orthorhombic LaRbSe3Zn (Cmcm, orthorhombic) was studied in r2SCAN+rVV10, where its volume equals 30 Å^3/atom. monoclinic Ba3CaLa2Te6 (C2/m, monoclinic) was studied in r2SCAN+rVV10, where its volume equals 37 Å^3/atom. Within r2SCAN+U, orthorhombic CrMgO6Si2 (Pbca, orthorhombic) is found to have a volume of 11 Å^3/atom. rhombohedral MnO8S2 (R3, rhombohedral) was studied in r2SCAN+U, where its volume equals 12 Å^3/atom. Within r2SCAN, triclinic Ni7PdSi8 (P-1, triclinic) is found to have a volume of 12 Å^3/atom. ScFeSi (I4/mmm) was studied in r2SCAN, where its volume equals 16 Å^3/atom. tetragonal FeIr2 (I4/mmm, tetragonal) was studied in r2SCAN, where its volume equals 14 Å^3/atom. Within r2SCAN, cubic antiperovskite Mg3NSb is found to have a volume of 16 Å^3/atom.